{"formula": "Ta2TiNb3W8Cr2", "sg": "Pm", "xc": "PBEsol", "formation energy from the elements [eV per atom]": 0.00}
{"formula": "Ni6InPdSn3Sb", "sg": "Pmm2", "xc": "r²SCAN+rVV10", "remark": "doubtful: it includes the strain energy of another functional's geometry", "formation energy from the elements [eV per atom]": -0.20}
{"formula": "Mg4ZnSTe2Se2", "sg": "P1", "xc": "r2SCAN", "formation energy from the elements [eV per atom]": -1.19}
{"formula": "K4Li2AlGaP4", "sg": "I222", "xc": "HSE06", "remark": "doubtful: it includes the strain energy of another functional's geometry", "formation energy from the elements [eV per atom]": -0.66}
{"formula": "Nb2VAu2", "sg": "I4/mmm", "xc": "BLYP", "formation energy from the elements [eV per atom]": -0.12}
{"formula": "Ga3Al5As6Sb2", "sg": "R3m", "xc": "r²SCAN+SOC", "formation energy from the elements [eV per atom]": -0.45}
{"formula": "BaIrNiCu", "sg": "R3m", "xc": "optB86b-vdW", "remark": "doubtful: it includes the strain energy of another functional's geometry", "formation energy from the elements [eV per atom]": -0.10}
{"formula": "NiNb2S4Se2", "sg": "C2/m", "xc": "rVV10", "formation energy from the elements [eV per atom]": -0.85}
{"formula": "Zr2Ru3PdSi3", "sg": "Amm2", "xc": "PBEsol", "formation energy from the elements [eV per atom]": -0.80}
{"formula": "Al4Zr2TiO12", "sg": "R-3", "xc": "SevenNet-l3i5 (machine-learned potential)", "formation energy from the elements [eV per atom]": -3.00}
{"formula": "Nb2Cu3Al", "sg": "P63/mmc", "xc": "r2SCAN", "formation energy from the elements [eV per atom]": -0.16}
{"formula": "Co3NiAg2Sb8", "sg": "Cm", "xc": "MACE-MPA-0 (machine-learned potential)", "formation energy from the elements [eV per atom]": -0.04}
{"formula": "Al2Si2SO5", "sg": "Cm", "xc": "SevenNet-l3i5 (machine-learned potential)", "formation energy from the elements [eV per atom]": -2.27}
{"formula": "Cs2Rb2K4Pd3PtTe8", "sg": "P1", "xc": "MACE-MPA-0 (machine-learned potential)", "formation energy from the elements [eV per atom]": -0.82}
{"formula": "Co3PtNi2", "sg": "C2/m", "xc": "N12", "remark": "doubtful: it includes the strain energy of another functional's geometry", "formation energy from the elements [eV per atom]": 0.01}
{"formula": "ScPtGe", "sg": "Pnma", "xc": "PET-OMat-S (machine-learned potential)", "formation energy from the elements [eV per atom]": -1.06}